First-principles data

Formula, Case, Method, Height of H above the clean surface's top atoms [Å], Distance from H to the nearest Mo [Å], Distance from H to the nearest other H of the layer [Å], Bader charge of H [e]
transition state for H diffusion into Mo(110), "the most weakly bound atom of an adsorbed layer of 14.3 H atoms/nm² (8 per cell), with the others left on the surface, between its most stable site up to 2.15 Å deep and that 2.15 to 4.3 Å deep", rev-vdW-DF2, -2.09, 1.77, 3.61, -0.46